First-principles data

NbSi2 (space group P6_222), vacancy-mediated migration of Sn, on Si's site, paired with a vacancy of Si by r2SCAN meta-GGA (remark: not checked against measurements) => solute–vacancy binding energy (positive = attractive) 0.41 eV
amorphous In-Ga oxide (In:Ga = 1:5), O atom (bonded to 1 In and 2 Ga; 3.09 Å from the defect) at an O vacancy (charge +2; the missing O was bonded to 1 In and 2 Ga; nearest metals Ga at 1.7 Å, Ga at 2.3 Å, In at 2.5 Å, Ga at 3.0 Å and Ga at 3.2 Å) by r2SCAN meta-GGA (remark: such values missed their lab check; a learned potential made the glass) => C_Q(¹⁷O) 4.87 MHz, quadrupolar asymmetry parameter η_Q 0.51
MoF6(ads) → MoF5(ads) + F(ads) on Si-terminated tetragonal MoSi2(112), N(CH3)2-precovered at 3.2 nm⁻², 1.24 nm² cell by r2SCAN+rVV10//rev-vdW-DF2 (remark: the same calculation in rev-vdW-DF2 missed its lab check on clean surfaces' barriers; the saddle is mainly another motion than the bond's breaking; the clean surface's value is doubtful; it binds differently on the clean surface) => change in transition-state energy from the clean surface, with both energies relative to the gas 0.09 eV
Sc(Me-amd)Cp2 adsorbed on Al/Sc-terminated Al3Sc(111) precovered with 2.0 (Cp) per nm², 2.03 nm² cell, Me-amd: N,N'-dimethylacetamidinate by r2SCAN+rVV10//rev-vdW-DF2 (remark: the same calculation in rev-vdW-DF2 missed its lab check on clean surfaces) => adsorption energy (negative values indicate binding) -1.05 eV, ΔE_ads relative to the clean surface (positive = weaker adsorption) 0.25 eV
uncovered (111) face of copper, Cl atom (in Cl4W; bonded to W, and to 2 Cu of the surface) of the adsorbed product of the step WCl5 → WCl4* + Cl*, coverage 1.14 per nm² by RPBE ΔSCF on r2SCAN+rVV10 geometries (remark: its lab check passed, but had no case like this; may be in another magnetic state; the product may have lower forms) => Cl 2p3/2 core-level binding energy (CLBE, Fermi-level reference, aligned to one measured peak) 198.47 eV
solid Cr(C8H12BN)(CO)3 (C8H12BN has SMILES C1=CB2CCCCN2C=C1), molecular crystal, space group P21/c, 4 formula units per primitive cell by rev-vdW-DF2 (remark: this method missed its lab check on differences between like compounds; probably too high, as the crystal has no thermal expansion or disorder) => entropy of sublimation at 298 K and 1 bar 216 J/(mol K)
rearranged form of amorphous Al2O3 with F, one impact of a neutral 35 eV Ar atom, incident along the normal, aimed at a point 0.1 Å from the middle of the widest gap between the top atoms, on a line that passes 0.39 Å from Al 1.4 Å below the top and 1.55 Å from O 0.9 Å below the top, slab at 0 K by r2SCAN molecular dynamics (remark: one trajectory, not a mean; a learned potential made the glass) => Ar projectile depth at deepest penetration (from the topmost host atom, positive downward) 0.34 Å, smallest projectile–Al internuclear distance during the collision 1.44 Å, smallest projectile–F internuclear distance during the collision 2.29 Å, smallest projectile–O internuclear distance during the collision 1.91 Å, maximum recoil energy E_r,max of Al slab atoms 13.02 eV, maximum recoil energy E_r,max of O slab atoms 12.37 eV
wet-etch step in which H3PO4 in water breaks the In-O bond of the In2O3 cluster model In(OH)F(H2O)-OIn(OH)2(H2O), 3 further explicit waters, etchant at 1 mol/L, a path on which the metal first binds the new group by LC-ωPBE-D3(BJ)/SMD//B3LYP-D4 (remark: this method missed its lab check; the metal has fewer neighbors than in many solids, so may react far more easily than its film; the metal may hold too few waters; ωB97M-V's barriers on metals are below measured ones; forms with a further bridge, which can be much lower, were left out) => per-bond log10 TST rate (rate in s⁻¹) for 1 M etchant at T = 25 °C 4.5